Calculated properties

r2SCAN run on hexagonal lanthanum nickel germanide (LaNi2Ge) (space group P63/mmc) finished: magnitude of e²qQ/h at the Ni site = 17.8 MHz, highest Ni NQR frequency = 8.91 MHz, V_zz at the Ge nucleus = 7.24 ×10²¹ V/m², asymmetry parameter η of the Ge EFG tensor = 0.00, magnitude of e²qQ/h at the Ge site = 34.3 MHz, highest Ge NQR frequency = 5.71 MHz
r2SCAN run on AuTi3C2 MAX phase finished: d_NN(Ti–C) = 2.08 angstrom, d_NN(Ti–Au) = 2.87 angstrom
r2SCAN run on tetragonal W2Ru3Ga intermetallic (space group P4/mmm) finished: interband ε_2 at 0.5 eV = 31, interband ε_2 at 0.75 eV = 27, interband ε_2 at 1 eV = 24, interband ε_2 at 1.25 eV = 23, interband ε_2 at 1.5 eV = 25, interband ε_2 at 2 eV = 35
r²SCAN+U run on YbCo4O8 (space group C2/m) finished: O 2p orbital occupancy per atom = 4.9, occupied O 2p band center relative to the valence band maximum = -3.50 eV
r2SCAN run on orthorhombic platinum zinc silicide (Pt5Zn2Si) (space group Pbam) finished: V_zz at the Zn nucleus = 2.94 ×10²¹ V/m², asymmetry parameter η of the Zn EFG tensor = 0.01, magnitude of e²qQ/h at the Zn site = 8.68 MHz, highest Zn NQR frequency = 2.61 MHz, V_zz at the Si nucleus = 3.53 ×10²¹ V/m², asymmetry parameter η of the Si EFG tensor = 0.34
r²SCAN+U+rVV10 run on rhombohedral MnTl2GeCl6 (space group R-3) finished: volume per atom = 26.0 Å³ per atom
r2SCAN run on tetragonal FePd2Pt intermetallic (space group P4/mmm) finished: reflectance at 450 nm = 67 %, reflectance at 550 nm = 68 %, reflectance at 633 nm = 68 %, reflectance at 650 nm = 67 %
r²SCAN+rVV10 run on orthorhombic C2H6AlF4N5 (space group Fdd2) finished: crystallographic density D_x = 2.05 g cm⁻³